Computed values

r²SCAN predicts that a (210)-oriented surface of FeSi-type GaPt has an E_surf of 1.30 J/m^2.
HSE gives LaBO3 (space group Pnma) a net magnetic moment μ of 0.00 Bohr magnetons per atom.
r²SCAN gives Zr3MoN5 (space group C2/m) an energy relative to competing phases of 38 meV atom⁻¹, an atomization energy per atom of 6.68 eV atom⁻¹ and a density of states at the Fermi level of 0.01 per eV per atom.
r2SCAN+U+rVV10 predicts that WFeCl6 (space group #51) (remark: with spin-orbit coupling) has an energy relative to competing phases of 86 meV atom⁻¹.
r²SCAN gives IrRu2O6 (space group #14) a formation energy of -1.11 eV atom⁻¹.
r²SCAN predicts that RhNi3Si4 (space group #6) has an average volume per atom of 12.4 Å^3/atom.
r2SCAN+U predicts that V4NaO8 (space group #12) (remark: the magnetic order is undecided) has a net magnetic moment μ of 0.38 Bohr magnetons per atom.
r2SCAN+U gives NiAl3O5 (space group P2/m) a density of 3.74 g/cm^3 and an energy relative to competing phases of 173 meV atom⁻¹.
r2SCAN+U+rVV10 predicts that TiPtSF6 (space group #122) has a net magnetic moment μ of 0.00 Bohr magnetons per atom.
r²SCAN predicts that Al2Fe2Ba2Li4As5P (space group #25) has an average volume per atom of 20.2 Å^3/atom.
r²SCAN gives WInO3 (space group #221) a density of 9.17 g/cm^3, an energy relative to competing phases of 213 meV atom⁻¹, an atomization energy per atom of 5.45 eV atom⁻¹ and a density of states at the Fermi level of 0.22 per eV per atom.
r2SCAN+rVV10 gives GaInPb2Te5 (space group #33) a net magnetic moment μ of 0.00 Bohr magnetons per atom.